Calculations on Zn17Ga2 (No. 166) with r2SCAN yield an absorption cross section per unit volume of a small sphere in water from 400 to 700 nm of 4.8 μm²/μm³ and an absorption cross section per unit volume of a small sphere in water from 700 to 1350 nm of 1.5 μm²/μm³.
With r2SCAN, we obtain for Ti3Ir3Al2 (No. 160) a bulk modulus of 208 GPa.
With r2SCAN, we obtain for ScHf5 (Cm) an imaginary part of the interband dielectric function at 3 eV of 18 and an imaginary part of the interband dielectric function at 5 eV of 6.0.
With r2SCAN+rVV10, we obtain for C12H14N4NiO6 (No. 2) an average Bader volume per Ni atom of 8.9 Å3, an average Bader volume per C atom of 8.3 Å3, an average Bader volume per O atom of 16.0 Å3, an average Bader volume per N atom of 14.1 Å3 and an average Bader volume per H atom of 5.0 Å3.
With r2SCAN, we obtain for Mg3TeO6 (No. 14) an electron density-of-states effective mass of 0.44 m0, a CB effective density of states at room temperature of 7.4e+18 per cm³, an energy distance from the lowest conduction band to the next of 1.11 eV, an effective mass (holes) of 5.7 m0, a mh* (DOS) of 11 m0 and an effective DOS Nv (T = 300 K) of 9e+20 per cm³.
With r2SCAN+rVV10, we obtain for FrRuCl6 (No. 166) an enthalpy of formation of -1.16 eV/atom.
Calculations on SrCaZnGa (No. 38) with r2SCAN yield a bulk modulus of 31 GPa.
Calculations on Pd8Sn2Bi (No. 71) with r2SCAN yield a volume of 17.3 Å3/atom.
With r2SCAN, we obtain for NaCuUS3 (Cmcm) a volume of 21.7 Å3/atom.
Calculations on Hf4NbRh3 (No. 47) with r2SCAN yield a spectral extent of optical hyperbolicity of 0.00 eV and an average interband dielectric loss factor ε″ over the 800–2500 nm band of 46.
With r2SCAN, we obtain for Pt3Sn4 (No. 12) an average Bader volume per Pt atom of 22.0 Å3 and an average Bader volume per Sn atom of 20.1 Å3.
Calculations on Ru6ZnGa5 (No. 65) with r2SCAN yield a product of resistivity and electron mean free path along the least favourable axis of 7.71 ×10⁻¹⁶ Ω m² and a transport spin polarisation of 3 %.